DFT results

Within r2SCAN+rVV10, hexagonal ZnLiSb (at 3 GPa) is found to have a volume of 19.0 Å³ per atom.